RbNaBe2P2 (P4mm) by r2SCAN+D4 → formation energy -0.48 eV per atom
SrRh$_{2}$Sb$_{2}$ (P3$_{2}$21, no. 154) by PET-MAD-S 1.6 (machine-learned potential) → lowest optical phonon at the zone centre (negative if imaginary) 26.67 cm⁻¹
SnGe5 (Imm2), +3% biaxial strain in the (010) plane by HSEsol → volume 25.3 Å³ per atom
CaZnIn (I4/mmm, no. 139) by PBEsol → formation energy -0.29 eV per atom